{"compound": "2H-molybdenum(IV) sulfide", "system": "Fe at an interstitial site, chemical potentials referenced to the elemental phases", "method": "HSE06", "remark": "a lower state may be missing; a hybrid suits this metal reservoir poorly; not checked against measurements", "E_form at the VBM (q = +2) [eV]": 0.19}
{"compound": "antiferroelectric lead zirconium oxide", "system": "Hf substituting for Pb, 4g Wyckoff position, first shell of 4 oxygen atoms at an average distance of 2.50 Å, atoms exchanged with pure elemental reservoirs", "method": "HSE06", "remark": "not converged with the cell's size; a hybrid suits this metal reservoir poorly; not checked against measurements", "E_form at the VBM (q = -1) [eV]": 0.95}
{"compound": "Al2SbAs", "space_group": "No. 115", "system": "I substituting for As, chemically ordered alloy, growth conditions giving the lowest formation energy, Δμ(I) = -1.06 eV, Δμ(As) = -1.22 eV with respect to elemental I and As", "method": "r2SCAN+rVV10 with HSE06 band edges + a hydrogenic model with r2SCAN's band mass", "remark": "not converged with the cell's size; not checked against measurements", "E_form at the VBM (q = +1) [eV]": 1.37, "E_form at the VBM (q = 0) [eV]": 2.68}
{"compound": "antimonselite (antimony(III) selenide)", "system": "W at an interstitial site, chemical potentials referenced to the elemental phases", "method": "HSE06", "remark": "a lower state may be missing; the guest may have taken a host atom's site; a hybrid suits this metal reservoir poorly; not checked against measurements", "E_form at the VBM (q = +2) [eV]": 0.39}